Simulation summary

BaAg5Ga2 (Immm), (010) surface, 7.5 Å film / HSE / work function φ 3.5 eV
Y$_3$NiGa$_3$Sn$_2$(10-10) surface (P-62m, #189), 6.2-Å-thick slab / HSE (remark: doubtful) / work function φ 3.6 eV